Computed values

formula	theory	remark	result
gas-phase dissociative ionization e⁻ + PdCp(allyl) → PdCp + allyl⁺ + 2 e⁻	CCSD(T)//ωB97X-D3(BJ)	not checked against measurements; a structure keeps a stray imaginary mode	thermochemical threshold energy at 0 K 11.40 eV
net reaction Ni(CH2CHCH2)2(gas) + 12 H2O2(gas) → Ni(solid) + 6 CO2(gas) + 5 H2(gas) + 12 H2O(gas)	ωB97M-V with measured sublimation enthalpies	this method missed its lab check	reaction enthalpy at 298 K -39.61 eV